DFT results

formula, case, functional, remark, Ga 1s BE shift (initial state only) vs. mean Ga BE of the defect-free film [eV], "ΔEB(Ga 1s, initial state) with respect to the same site in the defect-free cell [eV]"
amorphous InGaZnO₄, "Ga atom (neighbours O at 1.83, 1.83 and 1.88 Å; H at 1.55 Å; nearest metal Zn at 2.90 Å; 1.55 Å from the defect) at an O vacancy holding one H (charge -1; as H on metal; the missing O was bonded to 1 In, 1 Ga and 2 Zn; nearest metals Ga at 2.0 Å, In at 2.1 Å, Zn at 2.3 Å, Zn at 2.4 Å and In at 3.6 Å)", r²SCAN, "not checked against measurements; a learned potential made the glass; it may ionize in a larger cell; metals trap two of the electrons, and in HSE06 such forms are almost never as stable as charge +1; without the cell's charged background, about 0.2 eV higher per unit of positive charge; with the core hole its sign may differ", 0.07, -0.14